First-principles data

We ran rev-vdW-DF2//r2SCAN+rVV10 on the reaction Zr* + 4 F* + 2 SiBr4(g) → Zr vacancy + ZrF2Br2(g) + 2 SiFBr3(g) at a top Zr atom (originally bonded to 6 F; already out on the surface, 6.4 Å from its lattice site) on fluorinated ($\bar{1}$11)-oriented slab of monoclinic ZrO$_{2}$ with 18.0 × 10¹⁴ fluorine atoms per cm² (1.33 nm² cell of a rebuilt version of the surface) (remark: r2SCAN+rVV10 missed its lab check on which materials etch; the surface has many rebuilt forms, and lower ones may exist; the surface is metastable, as it has a lower form) and found that its overall reaction energy, normalised to the number of atoms removed is 1.50 eV.